[LDA] hexagonal germanium dioxide (remark: doubtful): mean NN distance = 1.741 Å, minimum interatomic distance = 1.741 Å